DFT results

[DD-PBE0 on HSE06 geometries] cubic C (carbon) (space group Fd-3m), substitutional cadmium dopant (CdC), charge -1, spin 1/2, about C3v symmetry, nucleus: C with 3 C at 1.49 Å and 1 Cd at 1.94 Å, with the most spin: isotropic ¹³C hyperfine coupling constant = 62.2 MHz, dipolar part of the ¹³C hyperfine interaction, (A∥ − A_iso)/2 = 54.0 MHz, net spin within the atom's Voronoi cell = 0.432 electrons
[r²SCAN on HSE06 geometries] 4H-silicon carbide, boron-for-silicon substitution next to a magnesium-for-silicon substitution (BSi–MgSi), 4H polytype, charge -1, spin 1, on the quasi-cubic site of Si and the quasi-cubic site of Si, about C1 symmetry, nucleus: C with 1 B at 1.78 Å and 3 Si at 1.88 to 1.90 Å, 2.63 Å from the atom with the most spin (remark: the ground state is unsure; in a test radical the isotropic part was over 25% off the all-electron value): isotropic ¹³C hyperfine coupling constant = 31.9 MHz, dipolar part of the ¹³C hyperfine interaction, (A∥ − A_iso)/2 = 4.96 MHz